Simulation summary

PBEsol predicts that InNi6Sc8Sn (P2/m, monoclinic) (remark: doubtful: the cell and its end members may not have kept one structure) has an energy of mixing from Sc4Ni3In and Sc4Ni3Sn in the R-3m structure of -1.055 meV/atom.